Calculated properties

We ran rev-vdW-DF2 on the transfer of CH3 from adsorbed Si(CH3)3(OC(CH3)(CHC(CH3)(O))) to the Pt(111) surface to leave adsorbed Si(CH3)2(OC(CH3)(CHC(CH3)(O))) (remark: this method missed its lab check) and found that its energy barrier for the surface reaction from the adsorbed initial state is 1.12 eV and its TS energy vs. gas-phase reactant is -0.69 eV.

We ran HSE06 on the Si-Si pair (Si_{Hf}–Si_{Hf}) in HfO2 (No. 29) (charge +1, spin 1/2, about C1 symmetry, nucleus: O with 1 Si at 1.65 Å and 2 Hf at 2.17 to 2.31 Å, 2.53 Å from the atom with the most spin) (remark: a lower, rearranged state exists; the electron may be partly the host's own) and found that its a_iso(¹⁷O) is -17.4 MHz, its uniaxial hyperfine constant b of the oxygen-17 nucleus (A∥ = a + 2b) is -11.2 MHz, its electric quadrupole interaction constant eQV_zz/h of O-17 is -4.47 MHz, its nuclear quadrupole coupling asymmetry η is 0.37, its net spin within the atom's Voronoi cell is 0.062 electrons and its atomic s spin population ρ_s (PAW sphere) is 0.003 electrons.

We ran harmonic transition-state theory on rev-vdW-DF2 on the surface reaction Hf(NH3)I2_ads → Hf(NH2)I2_ads + H_ads on HfN(100), Hf/N termination (remark: this method missed its lab check on barriers; the barrier may be too low, as DFT didn't follow the whole path) and found that its lg(k_fwd/s⁻¹) at 200 °C is 7.7, its lg(k_fwd/s⁻¹) at 300 °C is 8.5, its lg(k_fwd/s⁻¹) at 400 °C is 9.1 and its 300 °C reverse rate constant per site at unit coverages, log10(k/s⁻¹) is -3.1.

We ran transition-state theory on PBEsol on a single Hf atom adsorbed on Rh(110) (remark: the same calculation in r2SCAN+rVV10 missed its lab check on barriers; the adatom is metastable, as it's lower once it enters or rearranges the surface) and found that its site-to-site jump frequency per path along the second-easiest direction at 25 °C is 2.2e-19 s⁻¹, its site-to-site jump frequency per path along the second-easiest direction at 100 °C is 3.4e-13 s⁻¹, its site-to-site jump frequency per path along the second-easiest direction at 250 °C is 3.7e-06 s⁻¹ and its site-to-site jump frequency per path along the second-easiest direction at 400 °C is 0.030 s⁻¹.

We ran LAK with a full core hole on r2SCAN geometries on an O atom (neighbours Ga at 1.91 Å (which has 4 O), Zn at 1.97 Å (3 O), Zn at 2.15 Å (4 O), In at 2.16 Å (5 O)) in amorphous indium gallium zinc oxide with an atomic ratio of In:Ga:Zn = 1:3:2 (pristine, quenched model 8, 1 eV broadening, energies calibrated against the measured ZnO peak) (remark: such values missed their lab check; a learned potential made the glass) and found that its photon energy at which the O K-edge absorption cross section first reaches 0.25 Mb is 532.25 eV, its centroid energy of the O K-edge absorption spectrum between 528 and 548 eV is 538.51 eV, its O K-edge XAS peak position (1st of 2 peaks) is 533.8 eV and its position of the 2nd of 2 oxygen K-edge absorption peaks is 538.8 eV.

We ran r²SCAN on K on the Si site (K_{Si}) in Ti5Si3 (No. 193) (remark: not checked against measurements) and found that its solution energy of K relative to bulk K and bulk Si is 8.19 eV.

We ran HSE06 on F_O in a-InGaZnO4 (4-site mean, nearest neighbours of the replaced O: 2 Ga, 1 Zn) (remark: a learned potential made the glass; not checked against measurements; some of the neutral vacancies are shallow in r2SCAN, and may ionise in a larger cell) and found that its Fermi level, counted upwards from the conduction band minimum, at which the ion takes two electrons and parts into a neutral O vacancy and a distant ion (charge +1) is 0.52 eV.

We ran ωB97M-V/SMD//B3LYP-D4 on Al–O bond cleavage in AlCl2(H2O)-OAl(OH)2(H2O) (a cluster model of Al2O3) by HF2⁻ in aqueous solution (explicit solvation by 3 further H2O, 1 mol dm⁻³ etchant, mechanism in which the metal first coordinates the new ligand) (remark: this method missed its lab check; the change with temperature is unreliable; the metal has fewer neighbors than in many solids, so may react far more easily than its film; the metal may hold too few waters; ωB97M-V's barriers on metals are below measured ones; forms with a further bridge, which can be much lower, were left out) and found that its overall free-energy barrier ΔG‡ (80 °C, largest climb from the reactants or any earlier minimum) is 36.3 kJ mol⁻¹ and its log10 k (Eyring, per bond, k in s⁻¹, 80 °C, 1 M etchant) is 7.5.